Computed values

| Formula | Case | Method | Remark | Result |
|---|---|---|---|---|
| amorphous phase of In-Ga-Zn-O with 2:2:1 cation stoichiometry | O atom (bonded to 1 In and 2 Ga; 3.86 Å from the defect) at interstitial H (charge -1; as H on metal; nearest metals In at 1.7 Å, Ga at 2.5 Å, Ga at 2.6 Å, Zn at 3.2 Å and Ga at 3.3 Å) | r²SCAN | not checked against measurements; a learned potential made the glass; usually not the lowest form at this charge; includes a lasting rearrangement of the glass; without the cell's charged background, about 0.2 eV higher per unit of positive charge; with the core hole its sign may differ | initial-state O 1s binding energy relative to the average for oxygen in the defect-free film -0.06 eV; O 1s binding energy shift without final-state effects, relative to the same atom in the absence of the defect 0.02 eV |
| amorphous InGaZnO4 with a low mass density of 5.53 g cm⁻³ | O atom (bonded to 3 In and 1 Ga; 3.80 Å from the defect) at interstitial H (charge +1; as a hydroxyl; nearest metals Zn at 2.4 Å, Ga at 2.5 Å, Ga at 2.5 Å, In at 2.6 Å and In at 3.0 Å) | r²SCAN | not checked against measurements; a learned potential made the glass; without the cell's charged background, about 0.2 eV higher per unit of positive charge; with the core hole its sign may differ | initial-state O 1s binding energy relative to the average for oxygen in the defect-free film -0.15 eV; O 1s binding energy shift without final-state effects, relative to the same atom in the absence of the defect 0.02 eV |
| amorphous In-Ga-Zn oxide (In:Ga:Zn = 2:3:1) | O atom (neighbours Ga at 1.93 Å (which has 4 O), In at 2.16 Å (6 O), In at 2.18 Å (5 O), In at 2.41 Å (6 O)), defect-free, quenched sample 2 | r²SCAN | not checked against measurements; a learned potential made the glass | initial-state O 1s binding energy relative to the average for oxygen in the defect-free film 0.28 eV |
| amorphous In-Ga-Zn oxide (In:Ga:Zn = 5:1:6) | O atom (bonded to 1 In, 1 Ga and 1 Zn; 1.63 Å from the defect) at interstitial H (charge +1; as a hydroxyl; nearest metals Zn at 2.4 Å, Zn at 2.5 Å, In at 2.5 Å, Zn at 2.5 Å and Ga at 2.6 Å) | r²SCAN | not checked against measurements; a learned potential made the glass; without the cell's charged background, about 0.2 eV higher per unit of positive charge; with the core hole its sign may differ | initial-state O 1s binding energy relative to the average for oxygen in the defect-free film 0.22 eV; O 1s binding energy shift without final-state effects, relative to the same atom in the absence of the defect 0.34 eV |
| amorphous phase of In-Ga-Zn-O with 1:2:1 cation stoichiometry | O atom (bonded to 1 In and 2 Ga; 1.65 Å from the defect) at interstitial H (charge +1; as a hydroxyl; nearest metals In at 2.5 Å, Ga at 2.5 Å, In at 2.6 Å, Ga at 3.0 Å and Ga at 3.0 Å) | r²SCAN | not checked against measurements; a learned potential made the glass; includes a lasting rearrangement of the glass; without the cell's charged background, about 0.2 eV higher per unit of positive charge; with the core hole its sign may differ | initial-state O 1s binding energy relative to the average for oxygen in the defect-free film -0.30 eV; O 1s binding energy shift without final-state effects, relative to the same atom in the absence of the defect 0.12 eV |
| amorphous In-Ga-Zn oxide (In:Ga:Zn = 1:3:2) | O atom (bonded to 1 In, 1 Ga and 1 Zn; 3.51 Å from the defect) at interstitial H (charge -1; as H on metal; nearest metals Ga at 1.5 Å, Zn at 2.5 Å, In at 2.5 Å, Ga at 3.0 Å and Zn at 3.4 Å) | r²SCAN | not checked against measurements; a learned potential made the glass; usually not the lowest form at this charge; without the cell's charged background, about 0.2 eV higher per unit of positive charge; with the core hole its sign may differ | initial-state O 1s binding energy relative to the average for oxygen in the defect-free film -0.98 eV; O 1s binding energy shift without final-state effects, relative to the same atom in the absence of the defect -0.19 eV |
| amorphous In-Ga-Zn oxide (In:Ga:Zn = 3:1:2) | O atom (bonded to 2 In, 1 Ga and 1 Zn; to 1 In, 1 Ga and 2 Zn without the defect; 2.68 Å from the defect) at interstitial H (charge -1; as H on metal; nearest metals Ga at 1.6 Å, Zn at 2.1 Å, In at 3.1 Å, Zn at 3.2 Å and In at 3.3 Å) | r²SCAN | not checked against measurements; a learned potential made the glass; usually not the lowest form at this charge; includes a lasting rearrangement of the glass; without the cell's charged background, about 0.2 eV higher per unit of positive charge; with the core hole its sign may differ | initial-state O 1s binding energy relative to the average for oxygen in the defect-free film -0.17 eV; O 1s binding energy shift without final-state effects, relative to the same atom in the absence of the defect -0.27 eV |
| amorphous phase of In-Ga-Zn-O with 1:4:1 cation stoichiometry | O atom (bonded to 1 In, 2 Ga and 1 Zn; 2.69 Å from the defect) at interstitial H (charge -1; as H on metal; nearest metals Zn at 1.6 Å, Ga at 1.8 Å, Ga at 2.7 Å, Ga at 3.4 Å and Ga at 3.4 Å) | r²SCAN | not checked against measurements; a learned potential made the glass; usually not the lowest form at this charge; without the cell's charged background, about 0.2 eV higher per unit of positive charge; with the core hole its sign may differ | initial-state O 1s binding energy relative to the average for oxygen in the defect-free film 0.33 eV; O 1s binding energy shift without final-state effects, relative to the same atom in the absence of the defect -0.20 eV |
| amorphous phase of In-Ga-Zn-O with 2:1:2 cation stoichiometry | O atom (bonded to 1 In and 3 Zn; 3.20 Å from the defect) at interstitial H (charge +1; as a hydroxyl; nearest metals Ga at 2.4 Å, In at 2.4 Å, In at 2.7 Å, Zn at 2.8 Å and Zn at 3.0 Å) | r²SCAN | not checked against measurements; a learned potential made the glass; without the cell's charged background, about 0.2 eV higher per unit of positive charge; with the core hole its sign may differ | initial-state O 1s binding energy relative to the average for oxygen in the defect-free film 0.33 eV; O 1s binding energy shift without final-state effects, relative to the same atom in the absence of the defect 0.41 eV |
| amorphous In-Ga-Zn oxide (In:Ga:Zn = 5:1:3) | O atom (neighbours Zn at 1.99 Å (which has 4 O), In at 2.18 Å (6 O), In at 2.20 Å (5 O), In at 2.20 Å (5 O); 2.79 Å from the defect) at an O vacancy holding one H (charge +1; as H on metal; the missing O was bonded to 3 In and 1 Zn; nearest metals Zn at 1.8 Å, In at 2.2 Å, In at 2.3 Å, In at 2.5 Å and In at 3.6 Å) | r²SCAN | not checked against measurements; a learned potential made the glass; without the cell's charged background, about 0.2 eV higher per unit of positive charge; with the core hole its sign may differ | initial-state O 1s binding energy relative to the average for oxygen in the defect-free film -0.01 eV; O 1s binding energy shift without final-state effects, relative to the same atom in the absence of the defect 0.50 eV |
| amorphous indium gallium oxide with an atomic In:Ga ratio of 1:1 | O atom (bonded to 1 In and 2 Ga; 3.66 Å from the defect) at an O vacancy (charge 0; the missing O was bonded to 3 In; nearest metals In at 1.8 Å, In at 2.0 Å, In at 2.0 Å, Ga at 3.2 Å and In at 3.6 Å) | r²SCAN | not checked against measurements; a learned potential made the glass; with the core hole its sign may differ | initial-state O 1s binding energy relative to the average for oxygen in the defect-free film -0.06 eV; O 1s binding energy shift without final-state effects, relative to the same atom in the absence of the defect 0.05 eV |
| amorphous phase of In-Ga-Zn-O with 3:1:1 cation stoichiometry | O atom (bonded to 3 In and 1 Zn; 2.82 Å from the defect) at an O vacancy holding two H (charge 0; as two H on metals; the missing O was bonded to 3 In; nearest metals In at 2.0 Å, In at 2.2 Å, In at 2.5 Å, Zn at 2.6 Å and In at 3.6 Å) | r²SCAN | not checked against measurements; a learned potential made the glass; with the core hole its sign may differ | initial-state O 1s binding energy relative to the average for oxygen in the defect-free film 0.04 eV; O 1s binding energy shift without final-state effects, relative to the same atom in the absence of the defect 0.11 eV |